With PET-MAD-S 1.6 (machine-learned potential), we obtain for the neutral copper vacancy in orthorhombic ZrCu₄Al₈ (space group Immm) (26-atom cell, μi = μi(pure element)) a formation energy of 0.94 eV. With PET-OMat-S (machine-learned potential), we obtain for the neutral phosphorus vacancy (site 5 of 7) in monoclinic Ga₄B₃P₇ (space group Cm) (42-atom cell, μi = μi(pure element)) a formation energy of 2.54 eV. Calculations on the neutral vanadium vacancy in orthorhombic ZrTi₂VN₄ (space group F222) (32-atom cell, μi = μi(pure element)) with DFT-PBEsol yield a formation energy of 1.40 eV. With DFT-HSE06, we obtain for a neutral palladium-on-platinum antisite defect (4-fold site) in tetragonal Ca₂Pt₃PdGe₄ (space group P-4m2) (30-atom cell, μi = μi(pure element)) (remark: doubtful: it includes the strain energy of another functional's geometry) a formation energy of 0.20 eV. Calculations on a neutral Pd-on-Ir antisite in Y3Ir2Pd (space group Cmmm) (24-atom cell, from the pure elements) with DFT-HSE06 (remark: doubtful: it includes the strain energy of another functional's geometry) yield a formation energy of -0.26 eV. Calculations on a neutral calcium-on-yttrium antisite defect in rhombohedral CaYSeS (space group R3m) (28-atom cell, μi = μi(pure element)) with DFT-r2SCAN yield a formation energy of -0.42 eV. Calculations on a neutral lanthanum-on-palladium antisite defect in monoclinic La₂Pd₆BSn (space group C2/m) (30-atom cell, μi = μi(pure element)) with DFT-r2SCAN yield a formation energy of 0.23 eV. Calculations on a neutral nickel interstitial in tetragonal La₂Ni₄AgP₃ (space group P-4m2) (30-atom cell, μi = μi(pure element)) with DFT-HSE06 (remark: doubtful: it includes the strain energy of another functional's geometry) yield a formation energy of 0.85 eV. Calculations on a neutral iron-on-gallium antisite defect (site 2 of 3) in orthorhombic YFe₆Ga₆ (space group Immm) (26-atom cell, μi = μi(pure element)) with DFT-HSE06 (remark: doubtful: it includes the strain energy of another functional's geometry) yield a formation energy of 0.60 eV. With DFT-HSE06, we obtain for a neutral cadmium-on-strontium antisite defect in orthorhombic Sr₂CdO₃ (space group Immm) (30-atom cell, μi = μi(pure element)) a formation energy of 3.49 eV. With DFT (LDA), we obtain for a neutral gallium interstitial in monoclinic La₂ZnGa₂ (space group C2/m) (30-atom cell, μi = μi(pure element)) (remark: doubtful: it includes the strain energy of another functional's geometry) a formation energy of -0.03 eV. Calculations on a neutral Sb vacancy in Ti6CoSb2 (space group P-62m) (27-atom cell, from the pure elements) with r2SCAN+rVV10 yield a formation energy of 4.16 eV. Calculations on a neutral yttrium-on-nickel antisite defect in hexagonal YNi₂Zn₃ (space group P6/mmm) (36-atom cell, μi = μi(pure element)) with DFT-r2SCAN yield a formation energy of 1.93 eV. Calculations on a neutral interstitial hydrogen atom in rhombohedral RbTlC₂O₆ (space group R-3) (30-atom cell, μi = μi(pure element)) with DFT-r2SCAN yield a formation energy of 0.10 eV. Calculations on a neutral sulfur interstitial in orthorhombic Cd₅ZnSTe₅ (space group Pmm2) (24-atom cell, μi = μi(pure element)) with DFT-PBEsol yield a formation energy of 0.84 eV. With MACE-MPA-0+D3(BJ) (machine-learned potential), we obtain for the neutral cadmium vacancy (site 4 of 6) in trigonal Cd₆Zn₂SSe₇ (space group P3m1) (48-atom cell, μi = μi(pure element)) a formation energy of 2.37 eV.